MnCoO4 (C2/m) by r2SCAN+D3(BJ) → volume 10 Å³/atom
Sc2TeS (P63/mmc) by MACE-MPA-0 (machine-learned potential) → volume 21 Å³/atom
In2Zn5Se8 (I-4m2) by PBEsol → volume 24 Å³/atom
Pt5Co (Cmmm) by PBEsol → volume 14 Å³/atom